crystal & symmetry & case & theory & remark & result & measured \\
\hline
Th2As2Se & P-3m1 & - & mBEEF & - & atomic volume 27.0 Å³/atom & - \\
Pd3AuZn4 & P4/mmm & - & HISS+SOC & - & computed E_gap 0.00 eV & - \\
Cu3Sc3SiSe8 & P-4 & -3.6% isotropic strain within the (001) plane & r²SCANh & - & computed Eg^dir 2.374 eV & - \\
Ag2CO3 & P2_1/m & - & r2SCAN & without LO-TO splitting & maximum zone-center phonon frequency (no LO-TO splitting) 1515 cm^-1 & - \\
NiB4 & R-3m & - & HSE06 & - & ΔEf -0.04 eV/atom & - \\
Ti6PtSn2 & P-62m & - & r2SCAN & - & atomic volume 18.1 Å³/atom & - \\
NbSiP & P4/nmm & +3% shear strain between [001] and [110] & PBEsol & - & lowest q = 0 optical phonon frequency ν_opt (minus sign if imaginary) 124.0 cm^-1 & - \\
InGaAlVAs4 & Pm & - & LDA & - & max. atomic spin moment ms 1.755 μB & - \\
BaTiAs2O8 & P-3 & - & r2SCAN & doubtful & me* 2.50 mₑ & - \\
B1 AlN & - & -2% isotropic strain within the (110) plane & r²SCAN+rVV10 & - & E(ε) − E(0) 15.71 meV/atom; mean biaxial stress (tension positive) -15.87 GPa & - \\
RbZnAs & P6_3/mmc & - & PBEsol & without LO-TO splitting & maximum zone-center phonon frequency (no LO-TO splitting) 238 cm^-1 & - \\
Zr2Ni2Sn & Cmmm & - & PBEsol & - & lowest q = 0 optical phonon frequency ν_opt (minus sign if imaginary) 92.18 cm^-1 & - \\
PtS2 & P6_3mc & in the SnS2 lattice & HSE06+D3(BJ) & - & computed E_gap 1.80 eV & unstrained PtS2 (P-3m1): band gap = 0.95 eV \\
YRh2Ga2 & Fmmm & - & r2SCAN & - & atomic volume 17.6 Å³/atom & - \\
CoAgSn4 & P4/mmm & - & MACE-MPA-0 (machine-learned potential) & - & isotropic shear modulus μ (Hill approximation) 21.80 GPa; polycrystalline Young's modulus (Hill) 58.99 GPa; single-crystal elastic constant C11 99.51 GPa; single-crystal elastic constant C12 56.50 GPa; single-crystal elastic constant C13 47.39 GPa; single-crystal elastic constant C33 100.3 GPa & - \\
ordered Ga0.6Al0.4P0.4Sb0.6 & R3m & - & PET-MAD-S 1.6 (machine-learned potential) & - & ΔEf -0.31 eV/atom & - \\